Compound & Space group & Method & Remark & Magnetization M [Bohr magnetons per atom] & experimental value \\
\hline
Cs6LiGa4NbS12 & C2 & r2SCAN meta-GGA & - & 0.0 & - \\
BaSc2Ge2 & I4/mmm & r²SCAN+rVV10 & - & 0.0 & - \\
lanthanum oxynitrate & P-62c & r2SCAN meta-GGA & - & 0.0 & - \\
Cr3SbO6 & P2/c & r²SCAN+U & - & 0.0 & - \\
TiTaN & P21/m & r2SCAN meta-GGA & - & 0.0 & - \\
Heusler Co2HfSn & - & r2SCAN meta-GGA & - & 0.5 & saturation moment per atom 0.393 μB (Heusler) \\
CsHf12Ge12Sb8Te4 & Fmmm & r²SCAN+rVV10 & - & 0.0 & - \\
ZnGaIO6 & P312 & r²SCAN+rVV10 & - & 0.0 & - \\
K3BaTcSb3F24 & Pmm2 & r2SCAN meta-GGA & the magnetic order is undecided & 0.1 & - \\
NiRu2Al3 & P-3m1 & r2SCAN meta-GGA & - & 0.0 & - \\
AgFe2F7 & P-1 & r2SCAN meta-GGA & - & 0.0 & - \\
Na2HfMoO6 & P21/c & r2SCAN meta-GGA & - & 0.0 & - \\
Cs2MgTe2 & Pnnm & r²SCAN+rVV10 & - & 0.0 & - \\
Si3N4 & C2/m & r2SCAN meta-GGA & - & 0.0 & - \\
Ta15SnGeC14 & P-3m1 & r2SCAN meta-GGA & - & 0.0 & - \\
Y2ThIr9 & R-3m & r2SCAN meta-GGA & - & 0.0 & - \\
TiNiB3 & Cmcm & r2SCAN meta-GGA & the magnetic order is undecided & 0.1 & - \\
Ni4B3 & C2221 & r2SCAN meta-GGA & - & 0.0 & - \\
PdSi4Se8 & P-4 & r²SCAN+rVV10 & - & 0.0 & - \\
LaLuSe3 & Cmcm & r²SCAN+rVV10 & - & 0.0 & - \\
CaHfN2 & P63/mmc & r2SCAN meta-GGA & - & 0.0 & - \\
Cs2Ni2C6O15 & R-3c & r²SCAN+U & the magnetic order is undecided & 0.0 & - \\
TiNi3 & R-3m & r2SCAN meta-GGA & - & 0.0 & - \\
NiHf11O24 & P1 & r2SCAN meta-GGA & - & 0.0 & - \\